Simulation summary

| formula | system | method | remark | result |
|---|---|---|---|---|
| Si0.5Ge0.5(100), with OH on each dimer's Si and H on its Ge, on alternate sides of the row | reaction Ge-H* + BuSH → Ge-SBu* + H2 (BuSH = butanethiol), simulation cell cross-section 1.22 nm² | ωB97M-V//r2SCAN+rVV10 | not checked against measurements; one random arrangement of the alloy | energy change of reaction from isolated reactants to adsorbed products -0.78 eV; ΔE_rxn (separated reactants → separated products) -0.71 eV; energy cost of desorbing the volatile by-product 0.07 eV |
| SiBrI3* → SiI3* + Br* on the Si-terminated TaSi2(10-12) surface | - | rev-vdW-DF2 | not checked against measurements | reaction energy relative to isolated adsorbed species, without coadsorbate interactions -1.52 eV |
| RhCl(CO)2* → RhCl(CO)* + CO* on Rh(111) precovered with 3.0 Cl atoms/nm² | cell cross-section 1.01 nm^2 | RPBE//rev-vdW-DF2 | this method puts whole depositions too far uphill | reaction energy relative to isolated adsorbed species, without coadsorbate interactions -0.55 eV |
| conversion of adsorbed Al(CH3)3I and adsorbed TiI3 into adsorbed Al(CH3)2I and adsorbed Ti(CH3)I3 on Al-terminated Al3Ti(110) | - | rev-vdW-DF2 | this method puts whole depositions too far uphill; an adsorbate has partly split | reaction energy relative to isolated adsorbed species, without coadsorbate interactions -0.48 eV |